Simulation summary

orthorhombic Ga<sub>3</sub>NAsSb(010) surface in Imm2, No. 44 (film thickness 3.9 Å) was studied in r²SCAN (remark: doubtful), where its work function equals 4.09 eV.
When As2Se3 (phase not stated) is measured, the formation enthalpy is -103 kJ/mol (single crystal, 298.15 K, uncertainty 21 kJ/mol, direct synthesis calorimetry). Within revTPSS, orthorhombic As<sub>2</sub>Se<sub>3</sub> (arsenic selenide) in Pnma, No. 62 (remark: doubtful: it includes the strain energy of another functional's geometry) is found to have a formation energy of -0.11 eV per atom.
The (110) surface of HfTiNbPd in P4mm (9.2 Å film) was studied in r2SCAN+D3(BJ)-ATM, where its work function equals 4.21 eV.
A Ga atom occupying a Ge lattice site (site 1 of 3) in monoclinic Ti<sub>5</sub>Pt<sub>3</sub>Ni<sub>2</sub>Ge<sub>5</sub> in C2, No. 5 (on 1 of 10 sublattice sites) was studied in HSE, where its substitution energy equals 0.96 eV.
Within LDA, monoclinic RbO<sub>2</sub>F<sub>2</sub> in C2/m, No. 12 is found to have a density of states within about 0.2 eV of the Fermi level of 0.854 states/eV per atom.
Within BEEF-vdW, tetragonal Ti<sub>2</sub>RuNi<sub>2</sub>Al<sub>5</sub> in P4/mmm, No. 123 is found to have a density of states within about 0.2 eV of the Fermi level of 0.592 states/eV per atom.
Within GGA-PBEsol, orthorhombic ZrIrAs(100) surface in Imm2, No. 44 (film thickness 8.3 Å) is found to have a density of states within about 0.2 eV of the Fermi level of 0.512 states/eV per atom.
L12 Fe<sub>3</sub>Pt(311) surface in Pm-3m, No. 221 (film thickness 5.5 Å) was studied in GGA-PBEsol, where its magnetic moment equals 2.26 μB per atom.
A thin film exposing the (001) face of WCr (≈13-Å-thick layer, film plane {110} in the underlying cubic frame, outermost Cr exchanged for V) was studied in GGA-PBEsol, where its mean distance to the nearest neighbour equals 2.578 Å, its height between the outermost atoms equals 10.60 Å and its distance from a replaced site to the nearest atom of the rest of the film equals 2.569 Å.
Within HSE, tetragonal Ti<sub>4</sub>N<sub>5</sub>(100) surface in I4/m, No. 87 (film thickness 9.9 Å) is found to have a density of states within about 0.2 eV of the Fermi level of 0.128 states/eV per atom.
A Rh atom occupying a Zn lattice site in zincblende zinc sulphide (12.5% Rh substitution) was studied in PBEsol+DMFT, where its largest lasting moment of a d shell in the paramagnet equals 2.274 μB and its largest instantaneous moment of a d shell equals 2.397 μB.
Within HISS, monoclinic NpSeO<sub>5</sub> in P2<sub>1</sub>/m, No. 11 is found to have a magnetic moment of 0.14 μB per atom.